* Y3Ge2Si2 (C2/m), (001) surface, 13.4 Å film: r²SCAN+SOC DOS within ~0.2 eV of E_F 0.404 states/eV per atom
* (11-20)-oriented Cu5Ag2 surface (No. 166), 4.0 Å slab: r²SCAN+D3(BJ)-ATM (remark: doubtful) DOS within ~0.2 eV of E_F 0.253 states/eV per atom
* TiCoAl (P-62m), (10-10) surface, 8.0 Å film: DFT-PBEsol DOS within ~0.2 eV of E_F 0.971 states/eV per atom, maximum local spin moment 0.000 Bohr magnetons
* Ni3AgAl4 (P4/mmm), (110) surface, 10.2 Å film: DFT-PBEsol DOS within ~0.2 eV of E_F 0.394 states/eV per atom
* Al5PdCo4 (No. 123): DFT-r2SCAN DOS within ~0.2 eV of E_F 0.303 states/eV per atom, shear modulus (VRH average) 117.2 GPa, Hill-averaged Young's modulus 291.9 GPa, C11 349.9 GPa, C12 90.47 GPa, C13 140.9 GPa
* CuGeAsS (R3m): DFT (LDA) DOS within ~0.2 eV of E_F 0.071 states/eV per atom
* Mg2NiGa3 (Cmcm), (010) surface, 8.5 Å film: DFT-HSE06 (remark: doubtful) DOS within ~0.2 eV of E_F 0.307 states/eV per atom
* MoSc2Si2 (No. 127): r²SCAN+SOC DOS within ~0.2 eV of E_F 0.527 states/eV per atom
* (11-20)-oriented ordered Hf0.5Ti0.5N surface (No. 166), 6.2 Å slab: DFT-r2SCAN DOS within ~0.2 eV of E_F 0.538 states/eV per atom
* NiCd3 (Pm-3m): BLYP DOS within ~0.2 eV of E_F 0.424 states/eV per atom, Fermi velocity averaged over the Fermi surface 8.550 10⁵ m/s
* Sc2Pd2Ag (P4/mbm), (100) surface, 11.0 Å film: DFT-r2SCAN (remark: doubtful) DOS within ~0.2 eV of E_F 0.653 states/eV per atom
* SrMnRhGe2, (100) film, about 8 Å thick: HISS DOS within ~0.2 eV of E_F 0.360 states/eV per atom, spin polarisation in the vicinity of the Fermi level 11.67 %, maximum local spin moment 4.119 Bohr magnetons
* (110)-oriented anti-rutile dititanium nitride surface, 13.9 Å slab: BEEF-vdW DOS within ~0.2 eV of E_F 0.750 states/eV per atom
* Al3Cu2PtZr3 (No. 189): DFT-HSE06 DOS within ~0.2 eV of E_F 0.354 states/eV per atom
* (10-10)-oriented CoIr2Ru3 surface (No. 164), 9.2 Å slab: r²SCAN+rVV10 DOS within ~0.2 eV of E_F 1.143 states/eV per atom, spin polarisation in the vicinity of the Fermi level -5.16 %, maximum local spin moment 1.994 Bohr magnetons
* (110)-oriented MoV surface (No. 227), 4.3 Å slab: DFT-PBEsol DOS within ~0.2 eV of E_F 1.550 states/eV per atom